MoO2Br2 adsorbed on Mo(321) precovered with 7.2 CH3 per nm², 1.11 nm² cell / rev-vdW-DF2 (remark: this method missed its lab check on clean surfaces; the layer rearranges into a higher form than its reference, and a lower one may exist; the search may have missed a lower arrangement of the layer) / adsorption energy, with more negative values meaning stronger binding: -3.63 eV
H2O2 adsorbed on Rh(111) precovered with 1.9 (EtCp) per nm², 1.57 nm² cell / RPBE//rev-vdW-DF2 (remark: the same calculation in rev-vdW-DF2 missed its lab check on clean surfaces) / adsorption energy, with more negative values meaning stronger binding: -0.29 eV
Ti(CH3)Cl3 adsorbed on Al-terminated Al3Ti(110) precovered with 10.0 Cl per nm², 1.4 nm² cell / rev-vdW-DF2 (remark: this method missed its lab check on clean surfaces; the surface itself rearranges; an adsorbed state may be short-lived; the layer has a lower arrangement that the search missed; may include a further rebuilding of the surface) / adsorption energy, with more negative values meaning stronger binding: -0.41 eV
adsorbed atomic Cl on the Al-terminated (001) surface of θ-phase CuAl₂ with a preadsorbed H coverage of 19.2 nm⁻², surface cell area 1.46 nm² / r²SCAN+rVV10//rev-vdW-DF2 (remark: the same calculation in rev-vdW-DF2 missed its lab check on clean surfaces; the surface itself rearranges) / adsorption energy, with more negative values meaning stronger binding: -4.01 eV / change in adsorbate binding energy from the clean surface (positive = weakened, negative = strengthened): -0.09 eV
O₃ over fluorinated c-Y₂O₃(111) (bixbyite, 9.3 F per nm²), 0.52 intact molecules per nm² / rev-vdW-DF2//r²SCAN+rVV10 (remark: not checked against measurements; the gap nearly closes, so it's sensitive to the cell and method; one of several forms of this termination) / E_ad (negative values indicate attraction to the surface): -0.76 eV
CF₄ on a fluorinated rutile SnO₂(110) slab with 4.7 terminal and 4.7 bridging F per square nanometre, 0.78 intact molecules per nm² / HSE06-D3//r²SCAN+rVV10 (remark: not checked against measurements; depends on the slab's thickness) / E_ad (negative values indicate attraction to the surface): -0.16 eV
N,N′-dimethylethanimidamide adsorbed on the Co/Si-terminated CoSi₂(110) slab, HMe-amd: N,N'-dimethylacetamidine / rev-vdW-DF2 (remark: this method missed its lab check) / adsorption energy, with more negative values meaning stronger binding: -1.89 eV / formation energy relative to CH₄(g), NH₃(g) and H₂(g): 2.66 eV
NO/NiAl(100) (Al-terminated) / rev-vdW-DF2 (remark: this method missed its lab check) / adsorption energy, with more negative values meaning stronger binding: -3.98 eV / formation energy relative to NH₃(g), H₂O(g) and H₂(g): 0.24 eV